1. Ti substituted on the Co sublattice at the Si-terminated CoSi₂(111) ‖ N-terminated WC-type TaN(0001) coincidence interface, one impurity atom per 0.86 nm², near-coincidence match of 7:12 surface cells, in-plane rotation 10.9°, misfit accommodated by straining TaN -2.2% and -2.2%: PBEsol (remark: not checked against measurements; an idealized interface, with no sites tried inside the TaN; a lower structure may exist; the clean interface may be only metastable) segregation energy from its most stable form, off the lattice sites beside an empty Co site, in bulk CoSi2 (negative if bound) (most stable site) -2.65 eV